Q: What does r2SCAN+rVV10 give for MgIn$_{2}$Te$_{3}$ [#160]?
A: The magnetization M is 0.00 μB per atom.

Task: estimate the DFT (r2SCAN) result for TiPdAg$_{2}$ [#10] (remark: the magnetic order is undecided).
Answer: magnetization M 0.00 μB per atom

Task: estimate the DFT (r2SCAN) result for MgCo$_{8}$CdB$_{8}$ [#59].
Answer: magnetization M 0.00 μB per atom

Q: What does DFT (r2SCAN) give for Tc$_{2}$Si [#139]?
A: The magnetization M is 0.00 μB per atom.

Task: estimate the DFT (r2SCAN) result for V$_{9}$S$_{16}$ [#12] (remark: the magnetic order is undecided).
Answer: magnetization M 0.52 μB per atom

Task: estimate the hybrid DFT (HSE06) result for Sc$_{4}$C$_{3}$ [#220].
Answer: magnetization M 0.00 μB per atom

Q: What does DFT (r2SCAN) give for ThPtSn [F-43m]?
A: The magnetization M is 0.00 μB per atom.

Q: What does r2SCAN+U give for Ni$_{13}$FeO$_{14}$ [#12]?
A: The magnetization M is 0.00 μB per atom.

Q: What does DFT (r2SCAN) give for BaPa$_{3}$N$_{3}$Te [#129] (remark: the magnetic order is undecided)?
A: The magnetization M is 0.00 μB per atom.

Task: estimate the DFT (r2SCAN) result for G-lanthanum disilicate [#14].
Answer: magnetization M 0.00 μB per atom

Q: What does DFT (r2SCAN) give for Ca2MgTeSe2 [Immm]?
A: The magnetization M is 0.00 μB per atom.

Q: What does DFT (r2SCAN) give for Ag$_{2}$Ni$_{2}$AsO$_{6}$ [#12] (remark: the magnetic order is undecided)?
A: The magnetization M is 0.27 μB per atom.

Q: What does DFT (r2SCAN) give for Co2NiPt3 [C2/m]?
A: The magnetization M is 0.98 μB per atom.

Task: estimate the DFT (r2SCAN) result for Sc$_{2}$V$_{2}$O$_{7}$ [#227].
Answer: magnetization M 0.18 μB per atom

Task: estimate the DFT (r2SCAN) result for CoRhGa2 [P4/mmm].
Answer: magnetization M 0.00 μB per atom

Task: estimate the DFT (r2SCAN) result for NbAsS$_{2}$ [#164].
Answer: magnetization M 0.00 μB per atom

Q: What does r2SCANh give for SrTa2O6 [P-31m]?
A: The magnetization M is 0.00 μB per atom.

Task: estimate the r2SCAN+rVV10 result for gold dioxide (AuO$_{2}$) [#136].
Answer: magnetization M 0.00 μB per atom

Task: estimate the r2SCAN+rVV10 result for CaP$_{2}$O$_{6}$N$_{2}$H$_{6}$ [#14].
Answer: magnetization M 0.00 μB per atom

Task: estimate the DFT (r2SCAN) result for Pt$_{4}$Cu$_{3}$Hg$_{2}$ [#65].
Answer: magnetization M 0.00 μB per atom

Task: estimate the DFT (r2SCAN) result for Cu$_{4}$Be [#11].
Answer: magnetization M 0.00 μB per atom

Q: What does r2SCAN+U+rVV10 give for Ni$_{2}$V$_{4}$MoO$_{15}$ [#12] (remark: the magnetic order is undecided)?
A: The magnetization M is 0.00 μB per atom.

Q: What does DFT (r2SCAN) give for Y$_{2}$Mn$_{2}$B$_{7}$C [#26]?
A: The magnetization M is 0.00 μB per atom.

Q: What does DFT (r2SCAN) give for TaCoB2 [Pnma]?
A: The magnetization M is 0.00 μB per atom.